Calculated properties

- rubidium copper trichloride(100) (space group I4/mcm, tetragonal), 7.0 Å film: BEEF-vdW (remark: doubtful: it includes the strain energy of another functional's geometry) specific surface energy 0.15 J/m2
- AgY$_2$Se(001) (space group Cmcm, orthorhombic), 4.1 Å film: r2SCAN specific surface energy 1.07 J/m2
- lithium niobite(11-20) (space group R3m, rhombohedral), 7.2 Å film: r2SCAN specific surface energy 2.43 J/m2
- Cu$_2$GdSi$_2$(100) (space group I4/mmm, tetragonal), 7.9 Å film: MACE-MPA-0 (machine-learned potential) specific surface energy 1.48 J/m2
- ordered Hf$_{0.5}$Ti$_{0.5}$NbO$_4$(100) (space group Imm2, orthorhombic), 10.1 Å film: PBEsol (remark: doubtful: a label or description may not fit the structure that was computed) specific surface energy 0.82 J/m2
- BiCsSTe(11-20) (space group R3m, rhombohedral), 6.5 Å film: PET-OMat-S (machine-learned potential) specific surface energy 0.22 J/m2
- Sc$_2$Se(10-11) (space group P6$_3$/mmc, hexagonal), 8.9 Å film: r2SCAN+SOC (remark: doubtful: it includes the strain energy of another functional's geometry) specific surface energy 0.96 J/m2
- ullmannite nickel antimonide sulfide(001), 5.9 Å film: PBEsol specific surface energy 0.66 J/m2
- PtRu(110) (space group P4/nmm, tetragonal), 5.7 Å film: r2SCAN specific surface energy 2.70 J/m2
- ScAsSe (space group Pnma), (001) surface, 18.1 Å film: HISS (remark: doubtful: it includes the strain energy of another functional's geometry) specific surface energy 0.66 J/m2
- CuPtCo(100) (space group I4mm, tetragonal), 5.3 Å film: PET-OMat-S (machine-learned potential) specific surface energy 1.80 J/m2
- InTi$_3$N(010) (space group C2/m, monoclinic), 4.1 Å film: MACE-MPA-0 (machine-learned potential) specific surface energy 1.45 J/m2
- cesium dibromoiodate(I) (space group R-3m, rhombohedral), (11-20) surface plane, 9.6 Å film: PBEsol specific surface energy 0.08 J/m2
- Pd$_3$Ta(10-10) (space group P6$_3$/mmc, hexagonal), 14.2 Å film: GAM (remark: doubtful: it includes the strain energy of another functional's geometry) specific surface energy 1.56 J/m2
- NiZrSi(001) (space group P4/nmm, tetragonal), 6.3 Å film: r2SCAN+rVV10 specific surface energy 2.03 J/m2
- ruthenium oxide(100) (space group C2/m, monoclinic), 20.7 Å film: vdW-DF-cx (remark: doubtful: it includes the strain energy of another functional's geometry) specific surface energy 1.40 J/m2
- SrNaAs(110) (space group F-43m, cubic), 12.6 Å film: MACE-MPA-0 (machine-learned potential) specific surface energy 0.51 J/m2
- CoBa$_2$N$_2$(010) (space group C2/m, monoclinic), 11.2 Å film: MACE-MPA-0 (machine-learned potential) specific surface energy 0.31 J/m2
- ordered InP$_{0.6}$As$_{0.4}$(100) (space group C2, monoclinic), 4.7 Å film: SevenNet-l3i5+D3(BJ) (machine-learned potential) specific surface energy 0.83 J/m2
- CoHfGe(001) (space group Pnma, orthorhombic), 10.7 Å film: vdW-DF-C09 (remark: doubtful: it includes the strain energy of another functional's geometry) specific surface energy 2.96 J/m2
- ordered GeS$_{0.5}$Te$_{0.5}$(11-20) (space group R3m, rhombohedral), 8.0 Å film: optB86b-vdW (remark: doubtful: it includes the strain energy of another functional's geometry) specific surface energy 0.39 J/m2
- VCuO$_3$(010) (space group Cm, monoclinic), 9.4 Å film: vdW-DF2 (remark: doubtful: it includes the strain energy of another functional's geometry) specific surface energy 0.80 J/m2
- Ga$_2$AgRh$_2$(100) (space group P4/mbm, tetragonal), 3.5 Å film: r2SCAN+D3(BJ)-ATM specific surface energy 1.84 J/m2
- Ir$_8$Fe$_3$(100) (space group C2/m, monoclinic), 12.2 Å film: PBEsol specific surface energy 3.40 J/m2
- Ti$_2$MgC(10-10) (space group P6$_3$/mmc, hexagonal), 13.3 Å film: AM05 (remark: doubtful: it includes the strain energy of another functional's geometry) specific surface energy 2.34 J/m2
- AlGa$_2$N$_3$(110) (space group C222$_1$, orthorhombic), 4.2 Å film: LDA (remark: doubtful: it includes the strain energy of another functional's geometry) specific surface energy 3.66 J/m2
- Sc$_2$MgB$_6$(10-10) (space group P6/mmm, hexagonal), 14.0 Å film: HSE06 (remark: doubtful: it includes the strain energy of another functional's geometry) specific surface energy 3.12 J/m2
- Mo$_3$Nb$_2$Ti(110) (space group P4/mmm, tetragonal), 4.5 Å film: PET-OMat-S (machine-learned potential) specific surface energy 2.28 J/m2
- Cu$_2$NiCo(11-20) (space group R3m, rhombohedral), 3.7 Å film: PET-OMat-S (machine-learned potential) specific surface energy 2.08 J/m2
- CuAg$_3$La$_4$(110) (space group P4/mmm, tetragonal), 5.2 Å film: r2SCAN specific surface energy 0.82 J/m2
- Sn$_3$PtRu$_2$Mg$_3$(10-10) (space group P-62m, hexagonal), 19.4 Å film: PBEsol specific surface energy 1.22 J/m2
- CuPd$_2$Mg(110) (space group Fm-3m, cubic), 10.7 Å film: r2SCAN+SOC (remark: doubtful: it includes the strain energy of another functional's geometry) specific surface energy 1.42 J/m2